Computed values

- monoclinic HfO2 (P21/c), Si on Hf's site next to interstitial Cu, charge -1, C1 symmetry: RPBE at r2SCAN's lattice interatomic distance d_Si–O from the defect Si, averaged over 3 adjacent O atoms 1.712 angstrom